Calculated properties

Ge$_{2}$Te$_{3}$ (P$\bar{3}$1m, No. 162) by rVV10 => calculated band gap 0.00 eV
Hf$_{2}$TiGeO$_{8}$ (C222, No. 21) by PBEsol+U => calculated band gap 3.20 eV
A15 V$_{3}$Pt (Pm$\bar{3}$n, No. 223), +2.4% (001) biaxial strain by HSE06 hybrid DFT => calculated band gap 0.00 eV [experiment: unstrained V3Pt (A15, Pm-3n): band gap 0 eV (a metal, no gap)]
fluorite-type CoSi$_{2}$, under uniaxial strain of -1% in the [111] direction by rVV10 => calculated band gap 0.00 eV
beta-MoSi$_{2}$, -1.2% (10$\bar{1}$0) biaxial strain by BEEF-vdW (remark: doubtful: the gap is so narrow that the bands may be crossed or inverted) => calculated band gap 0.04 eV
ordered Na$_{0.5}$Li$_{0.5}$AlTe$_{2}$ (I$\bar{4}$, No. 82) by mBEEF => calculated band gap 3.15 eV
MgAu$_{3}$B (Amm2, No. 38) by HISS => calculated band gap 0.00 eV
Ag2SiSe3 (P21/c), -1.2% uniaxial strain along [010] by PBEsol+D3(BJ) => calculated band gap 0.60 eV